DFT results

FrMgP (P4/nmm, #129) by r2SCAN+rVV10 => mean Bader charge on francium atoms 0.68 e, mean Bader charge on magnesium atoms 1.60 e, mean Bader charge on phosphorus atoms -2.28 e
Mg₇Al (P6̄m2, #187) by r2SCAN => mean Bader charge on aluminum atoms -3.38 e
SrIrCu₃ (Cmcm, #63) by r2SCAN => mean Bader charge on strontium atoms 1.34 e, mean Bader charge on iridium atoms -0.80 e, mean Bader charge on copper atoms -0.18 e
RbPb₂CeCl₈ (P2/m, #10) by r2SCAN+U => mean Bader charge on rubidium atoms 0.87 e, mean Bader charge on lead atoms 1.37 e, mean Bader charge on cerium atoms 2.11 e, mean Bader charge on chlorine atoms -0.72 e